DFT results

When Na2Mg5Al4P8 in P1 is calculated with r²SCAN, the shear modulus is 27 GPa and the modulus of elasticity is 69 GPa.
We ran MS2 on H in an interstitial position (H_i) in In3Ca in Pm-3m (remark: in a cell of 8 atoms) and found that its binding energy E_b of one inserted H atom is -0.44 eV and its relaxation volume of one H interstitial is 7.0 Å^3.
Measurements on CdSiP2 (chalcopyrite, I-42d) find a bulk modulus of 97 GPa. When CdSiP2 in P41212 is calculated with r2SCAN+rVV10, the K_0 is 75 GPa.
When Ta2Hf4AlN8 in I4/mmm is calculated with r²SCAN, the K_0 is 281 GPa.